First-principles data

orthorhombic Be1 Hg3 Se2 Te2 in Pmm2, Sb(Se) (next to 4 Hg), 1/8 substitution / GAM / energy of substitution 1.01 eV
Ca6Mg6Pd11AuGa12 in P31m / HISS / electronic density of states near the Fermi level (within about 0.4 eV) 0.339 states/eV per atom
tetragonal In1 P1 Pt4 in P4/mmm, V(Pt)×, 24 atoms/cell / DFT-LDA / electronic density of states near the Fermi level (within about 0.4 eV) 0.339 states/eV per atom
Nb5Cr4Al in P4/mmm, (101) surface, 12.2 Å film / hybrid DFT (HSE06) / total magnetic moment per atom 0.50 μB/atom
monoclinic Ge1 O2 in C2/m, (001) surface plane, d_slab = 19.6 Å / HISS / calculated minimum direct band gap 5.747 eV [lab value: bulk Ge1 O2 (rutile, P42/mnm): band gap = 4.68 eV]
orthorhombic As1 Mg1 Sb1 Si1 in I212121 / hybrid DFT (HSE06) / isotropic shear modulus μ (Hill approximation) 26.99 GPa / E_VRH 69.67 GPa / Voigt-Reuss-Hill Poisson ratio ν_VRH 0.291 / longitudinal wave velocity of the polycrystalline aggregate 4.846 km s⁻¹ / transverse sound velocity vt of the polycrystalline aggregate 2.632 km s⁻¹ / Debye temperature derived from elastic moduli 293.1 K
orthorhombic Al2 La3 Sn2 in Immm, (010) surface plane, d_slab = 6.8 Å / DFT (PBEsol) / γ_surf 1.19 J/m²
trigonal In2 Pd2 Sc1 in P-3m1, (0001) surface plane, d_slab = 16.4 Å / hybrid DFT (HSE06) (remark: doubtful: it includes the strain energy of another functional's geometry) / γ_surf 1.08 J/m²
Ge3Si2C in I-4m2, (100) surface, 7.4 Å film, hydrogen-capped / hybrid DFT (HSE06) / ionization potential (IP) 4.42 eV
monoclinic S2 Se2 Sn1 W1 in Cm, 2D sheet, 1L nanosheet / r²SCAN+rVV10 / electronic density of states near the Fermi level (within about 0.2 eV) 0.292 states/eV per atom
La3AgO6 in P2/m, (110) surface, 9.5 Å film / hybrid DFT (HSE06) / calculated band-gap energy 2.51 eV
monoclinic Pt1 S3 Sn1 Te1 in Cm, As(Te) (site 1 of 2), 1/4 substitution / DFT (r2SCAN) / electronic density of states near the Fermi level (within about 0.4 eV) 0.179 states/eV per atom